{"compound": "Zr3Ni4SiGe3", "space_group": "Imm2", "method": "DFT-PBEsol", "N(E) within ~0.4 eV of E_F [states/eV per atom]": 0.450, "mixing enthalpy with respect to Immm Zr3Ni4Ge4 and Immm Zr3Ni4Si4 [meV per atom]": 12.81}
{"compound": "Hf2N3Ti", "space_group": "P21/m", "system": "Zr_Hf center (site 1 of 2), 25% Zr", "method": "optB86b-vdW", "N(E) within ~0.4 eV of E_F [states/eV per atom]": 0.365}